{"formula": "Sb₂STe₂", "sg": "No. 10", "xc": "rVV10", "remark": "doubtful: the gap is so narrow that the bands may be crossed or inverted", "calculated band gap E_g [eV]": 0.12}
{"formula": "NaO₄I", "sg": "No. 15", "case": "(001) surface, 11.7 Å film", "xc": "HSE06", "calculated band gap E_g [eV]": 4.04}
{"formula": "RbLiZnO₂ (rubidium lithium zinc oxide)", "sg": "No. 119", "case": "(100) surface, 3.5 Å film", "xc": "HISS", "calculated band gap E_g [eV]": 3.88}
{"formula": "CuHg₃Co₄S₈ (copper mercury cobalt sulfide)", "sg": "No. 166", "xc": "r2SCAN", "calculated band gap E_g [eV]": 0.00}
{"formula": "KIBr", "sg": "No. 12", "xc": "HSE06", "calculated band gap E_g [eV]": 3.16}
{"formula": "BaAuSn", "sg": "P-6m2", "case": "(11-20) surface, 9.8 Å film", "xc": "r2SCAN", "calculated band gap E_g [eV]": 0.00}
{"formula": "Ag3ZnIn8", "sg": "Pm-3m", "case": "(111) surface, 7.5 Å film", "xc": "HSE06", "calculated band gap E_g [eV]": 0.00}
{"formula": "BiSO₃F", "sg": "No. 11", "case": "(001) surface, 12.9 Å film", "xc": "HSEsol+SOC", "calculated band gap E_g [eV]": 2.98}
{"formula": "Au₂CaSiS₄", "sg": "No. 23", "xc": "r2SCAN0", "calculated band gap E_g [eV]": 2.93}
{"formula": "MnCo₄Te₆ (manganese cobalt telluride)", "sg": "No. 148", "xc": "PBEsol+DMFT", "remark": "not the ground state", "calculated band gap E_g [eV]": 0.00}
{"formula": "AuAg4In", "sg": "Cmmm", "case": "(100) surface, 8.2 Å film", "xc": "HSE12", "calculated band gap E_g [eV]": 0.00}
{"formula": "Ta4MoRuC2N4", "sg": "Cm", "xc": "HSE06", "calculated band gap E_g [eV]": 0.00}
{"formula": "Fe₄Ni intermetallic", "sg": "No. 166", "case": "(101̄1) surface, 8.4 Å film", "xc": "r2SCAN", "calculated band gap E_g [eV]": 0.00}
{"formula": "NiAgF₂ (nickel silver fluoride)", "sg": "No. 166", "case": "(112̄0) surface, 4.4 Å film", "xc": "HISS", "calculated band gap E_g [eV]": 0.00}
{"formula": "CaZrP (calcium zirconium phosphide)", "sg": "No. 129", "case": "(100) surface, 10.3 Å film", "xc": "HSE06", "calculated band gap E_g [eV]": 0.00}
{"formula": "CaY₄Pt₅ intermetallic", "sg": "No. 123", "case": "(101) surface, 6.8 Å film", "xc": "HSE06", "calculated band gap E_g [eV]": 0.00}